DFT results

When neutral Hf on the Cu site (12-fold site) in Cu4 Hf3 Si2 [P-62m, #189] (27-atom cell) is calculated with DFT-HSE06, the density of states within about 0.4 eV of the Fermi energy is 0.342 states/eV per atom.
We ran r2SCAN+SOC on Ca1 Ir2 Nb2 [I4/mmm, #139] and found that its density of states within about 0.4 eV of the Fermi energy is 0.493 states/eV per atom.
We ran HISS on Bi2 S2 Se1(010) surface [Immm, #71] (13.8 Å film) and found that its E_vac − E_CBM is 4.18 eV.
When NbFeNi2 [I4/mmm] is calculated with optB86b-vdW, the density of states within about 0.2 eV of the Fermi energy is 0.821 states/eV per atom, the avg. Fermi velocity vF is 2.709 10⁵ m/s, the spin polarization ratio near the Fermi energy is -56.74 % and the largest local spin magnetic moment μ_spin is 1.633 μB.
We ran PBEsol+DMFT on neutral S on the Te site (next to 3 W) in S3 Te1 V1 W1 [P3m1, #156] (36-atom cell) and found that its highest long-lived on-site d-electron moment in the paramagnetic (PM) phase is 0.741 μB and its largest instantaneous d-shell magnetic moment is 1.952 μB.
We ran BLYP on Ga1 Pt3 [I4/mcm, #140] and found that its calculated bandgap is 0.00 eV.
When a neutral missing Sr atom in Ag1 Ge3 Sr1 [I4mm, #107] (25-atom cell, from the pure elements) is calculated with DFT-PBEsol, the E_form is 2.91 eV.
We ran DFT-PBEsol on a Hg substitutional on Zn in Cu1 Pt1 Sr1 Zn1 [R3m, #160] (1 in 8) and found that its substitution energy E_sub is 0.50 eV.
When Ga1 In1 S1 Se1(100) surface [Pmn21, #31] (3.9 Å film) is calculated with DFT-PBEsol, the IP is 5.57 eV.
We ran r2SCAN+rVV10 on Co1 Ge3 La1 [I4mm, #107] and found that its ΔHf is -0.60 eV per atom.
We ran DFT (LDA) on a neutral native Se interstitial in Pt1 S1 Se1 [P3m1, #156] (36-atom cell) and found that its density of states within about 0.4 eV of the Fermi energy is 0.210 states/eV per atom.
We ran DFT-PBEsol on a neutral missing N atom (site 2 of 3) in C1 Cr1 N3 Ti3 [R3m, #160] (32-atom cell, from the pure elements) and found that its E_form is 1.85 eV.
We ran DFT-r2SCAN on a Bi substitutional on Se (site 3 of 4) in Cd5 Hg1 Se6 [R3, #146] (1 in 12) and found that its unit-cell edge length a is 7.544 Å, its c is 21.66 Å, its ⟨dNN⟩ (dopant site, 4-fold coordination) is 2.855 Å and its relative change in mean atomic volume is 2.360 %.
When Cu6 Pd5 Pt1(010) surface [Cmmm, #65] (6.3 Å film) is calculated with DFT-HSE06, the calculated bandgap is 0.00 eV.
When Bi3 Sb1 Te2(010) surface [C2/c, #15] (20.9 Å film) is calculated with vdW-DF-cx, the density of states within about 0.2 eV of the Fermi energy is 0.527 states/eV per atom.
We ran DFT-r2SCAN on Ag1 La2 Mg4 Pt1 [Amm2, #38] and found that its density of states within about 0.4 eV of the Fermi energy is 0.569 states/eV per atom.